Computed values

a-In–Ga–Zn–O with cation ratio In:Ga:Zn = 2:2:1, O atom (neighbours Ga at 1.88 Å (which has 4 O), In at 2.09 Å (5 O), In at 2.18 Å (6 O)), defect-free, quenched sample 1, 1 eV broadening, energy scale calibrated to ZnO's measured peak by r2SCAN with a full core hole (remark: not checked against measurements; a learned potential made the glass) => oxygen K-edge photoabsorption cross section at peak 1 of 2 1.04 Mb, absolute height of the 2nd of 2 peaks in the oxygen K-edge absorption spectrum 0.94 Mb
wurtzite ZnO with 8.33% Li and 8.33% Sc on the cation sublattice, stress-free, one quasi-random Zn40Li4Sc4O48 cell by HSE06 hybrid DFT (remark: this method missed its lab check) => computed band gap (counting any defect levels) 2.7 eV
Cu(dmap)2 + H → Cu(CH<sub>3</sub>N(CH<sub>2</sub>)CH<sub>2</sub>CH(CH<sub>3</sub>)O)(dmap) + H<sub>2</sub> abstraction channel in the gas phase, dmap: 1-dimethylamino-2-propoxide by ωB97X-D3(BJ) => length of the first reactant's carbon–hydrogen bond undergoing reaction 1.10 Å, MBO(C–H) for the reacting bond in the first reactant 0.96, Hirshfeld charge q_Cu in reactant 1 0.57 e, Hirshfeld partial charge on C at the reaction center of the first reactant -0.07 e
the aqueous cleavage of the Si-O bond of Si(OH)2(O⁻)-OSiH3 (a cluster model of SiO2 in an alkali) by HF2⁻, 3 further explicit waters, etchant at 1 mol/L, associative path by ωB97M-V/C-PCM//B3LYP-D4 (remark: this method missed its lab check; the change with temperature is unreliable; continuum solvation is poor at so high a charge) => decadic logarithm of the Eyring–Polanyi rate per bond in s⁻¹ at 80 °C with etchant at 1 mol dm⁻³ 4.2
bond scission in Al(C<sub>2</sub>H<sub>5</sub>)<sub>3</sub>* to give Al(C<sub>2</sub>H<sub>5</sub>)<sub>2</sub>* and C<sub>2</sub>H<sub>5</sub>* on Al-terminated Al<sub>3</sub>Ti(110) with a pre-existing I adlayer of 6.4 atoms per nm², 1.4 nm² cell by harmonic transition-state theory on RPBE//rev-vdW-DF2 (remark: the barrier may be too high, as the path starts above the reactants' lowest state; may be too fast, as any rise to the separated fragments isn't counted) => log₁₀ of the reaction probability per gas-surface collision at 300 °C, without blocking by the layer -40.6
amorphous In-Ga-Zn oxide (In:Ga:Zn = 1:1:2), In atom (bonded to 6 O; 3.50 Å from the defect) at interstitial H (charge -1; as a hydroxyl; nearest metals Zn at 2.4 Å, Zn at 2.4 Å, Zn at 2.5 Å, Ga at 2.8 Å and In at 3.0 Å) by r2SCAN meta-GGA (remark: not checked against measurements; a learned potential made the glass; it may ionize in a larger cell; metals trap two of the electrons, and in HSE06 such forms are almost never as stable as charge +1; without the cell's charged background, about 0.2 eV higher per unit of positive charge; with the core hole its sign may differ) => In 1s binding energy shift without final-state effects, relative to the In average in the defect-free film -0.62 eV, ΔE<sub>B</sub>(In 1s, initial state) with respect to the same site in the defect-free cell 0.02 eV
Cu<sub>2</sub>O(100) with 5.6 bridging OH/nm² (model of native copper oxide), bis(ethylcyclopentadienyl)ruthenium adsorbed on a full inhibitor layer of butylphosphonic acid (bound by BuPO3H2 + OH* → PC4H10O3* + H2O; 5.6 per nm²), 1.43 nm² cell by transition-state theory on optB88-vdW//r2SCAN+rVV10 (remark: not checked against measurements; crowded by its periodic images; with estimated vibrations) => decadic logarithm of the molecular desorption rate constant in s⁻¹ at 150 °C 11.2, decadic logarithm of the molecular desorption rate constant in s⁻¹ at 250 °C 12.6
1T-HfS<sub>2</sub> monolayer, free-standing, with adjacent upper-face and lower-face S vacancies at minimum separation and one Mn atom, where it lands by r2SCAN+rVV10 => QTAIM charge of Mn 0.14 e, Hirshfeld spin moment of Mn 3.90 μB, N↑ − N↓ 3 μB, nearest-neighbor Mn–S distance 2.33 Å, nearest-neighbor Mn–Hf distance 2.77 Å
clean Ru(0001), reaction Br* + H* → HBr (ligand's removal by adsorbed hydrogen; following HBr → Br* + H*), 1.01 nm² cell by transition-state theory on r2SCAN+rVV10 (remark: not checked against measurements; the products lie above the transition state) => log10 of k in 1/s for the activated step at a temperature of 100 °C -18.4, log10 of k in 1/s for the activated step at a temperature of 200 °C -11.4, log10 of k in 1/s for the activated step at a temperature of 300 °C -6.9, log10 of k in 1/s for the activated step at a temperature of 400 °C -3.7
Ni3Si (space group Pm-3m), interstitial B, under 1 bar each of B2H6 and H2, if no compound forms by RPBE on rescaled r2SCAN geometries (remark: not checked against measurements; beyond the dilute limit, so only a formal value) => log₁₀ c<sub>eq</sub> (dissolved B atoms per host atom, T = 400 °C) -1.3, log₁₀ c<sub>eq</sub> (dissolved B atoms per host atom, T = 800 °C) 0.9
amorphous HfO<sub>2</sub> film surface with an areal OH density of 6.7/nm², reaction O-H* + MoCl5 → O-MoCl4* + HCl at a full inhibitor layer of 3-hexyne (bound by hexyne + H* → C6H11*; 2.5 per nm²), 1.19 nm² cell, gas at 10 Pa by transition-state theory on rev-vdW-DF2//r2SCAN+rVV10 (remark: not checked against measurements; an unconfirmed saddle; one patch of a glass that a learned potential made; the adsorbed precursor is ionized, so this holds only at about one per cell; with estimated vibrations) => log10 of the net rate per site in s⁻¹ at 250 °C, ignoring competing reactions -3.9, log10 of the net rate per site in s⁻¹ at 400 °C, ignoring competing reactions -3.2, log10 of the net rate per site in s⁻¹ at 550 °C, ignoring competing reactions -2.8
wurtzite CoO(0001) with 5.7 bridging OH per nm² (a model of cobalt's native oxide), reaction O-H* + MoO2Cl2 → O-MoO2Cl* + HCl, 1.40 nm² cell by rev-vdW-DF2//r2SCAN+rVV10 (remark: not checked against measurements; other bonds change too; this method nearly closes the oxide's gap) => overall energy change of reaction from isolated reactants to isolated products -1.23 eV